Simulation summary

SnGaBaSb$_3$ (P2$_1$/m) by r2SCAN => a-axis lattice constant 9.239 Å, b 4.515 Å, unit-cell parameter c 9.717 Å, theoretical density 5.691 g/cm³, average nearest-neighbor distance 2.925 Å, conventional unit-cell parameter β 95.87 deg
Fe3Co3Ni4 (P3m1), Cu substituting for Ni (next to 3 Fe and 9 Ni), 25% Cu by r2SCAN => electronic density of states near the Fermi level (within about 0.4 eV) 0.778 states/eV per atom, electron spin polarization in an energy window around E$_F$ -65.48 %, total spin magnetic moment of the cell 15.13 μ_B, largest local spin magnetic moment μ$_{spin}$ 2.725 μ_B
ordered MoSTe$_{0.5}$Se$_{0.5}$ (Imm2) by r2SCAN => ΔH$_f$ -0.65 eV per atom
Co$_6$VGe$_6$ (P6/mmm) by r2SCAN => magnetic moment per atom 0.62 μB/atom
Au3Ag2In (P-6m2), neutral In-on-Ag antisite, 24-atom cell, from the pure elements by r²SCAN+SOC (remark: doubtful) => energy of formation -0.12 eV
ordered Mg$_{0.125}$Zn$_{0.875}$S$_{0.875}$Te$_{0.125}$ (P1), Bi atom occupying a Zn lattice site (BiZn) (site 3 of 7), substituted fraction x = 1/14 by HSE06 => calculated largest energy gap near the Fermi level 1.506 eV, calculated HOMO-LUMO energy gap ΔE$_{HL}$ 0.000 eV
α-cristobalite SiO$_2$, neutral Si-site vacancy (VSi), simulation box of 24 atoms by PBEsol => total spin magnetic moment of the cell 4 μ_B, largest local spin magnetic moment μ$_{spin}$ 0.768 μ_B, median photon energy of the optical transitions 2.489 eV
ordered In$_{0.6}$Al$_{0.4}$P$_{0.6}$Sb$_{0.4}$ (R3m), (11$\bar{2}$0) face, 6.3 Å thick film by AM05 => VBM depth below vacuum 4.87 eV
CuAg$_5$ (P4/mmm), (110) face, 4.0 Å thick film by r2SCAN => average nearest-neighbor distance 2.711 Å, separation of the film's two opposite outermost atomic planes 2.116 Å, smallest interatomic separation 2.572 Å
Zn$_4$AuRh$_3$ (Pmmm) by PBEsol => electronic density of states near the Fermi level (within about 0.4 eV) 0.364 states/eV per atom
Pd$_3$Ta (P6$_3$/mmc), (10$\bar{1}$1) face, 13.2 Å thick film by PBEsol => electronic density of states near the Fermi level (within about 0.2 eV) 0.492 states/eV per atom
AgLaMgCa (P4mm) by r2SCAN => electronic density of states near the Fermi level (within about 0.4 eV) 0.802 states/eV per atom
Fe$_2$Ge (P$\bar{6}$2m) by PET-OMat-S (machine-learned potential) => bulk modulus 121 GPa
ScHf5N6 (C2/m), S substituting for N (site 1 of 2), 1 in 18 by r2SCAN (remark: doubtful) => substitutional energy 2.85 eV
Ga$_2$BP$_3$ (Cm), (010) face, 16.3 Å thick film by LDA => VBM depth below vacuum 5.30 eV
BiBa$_4$Se$_2$ (I4$_1$/amd), Y atom occupying a Ba lattice site (YBa), substituted fraction x = 1/16 by r2SCAN => a-axis lattice constant 10.60 Å, unit-cell parameter c 10.38 Å, mean distance between the dopant and its 6 nearest neighbours 3.292 Å, volumetric strain based on volume per atom -2.249 %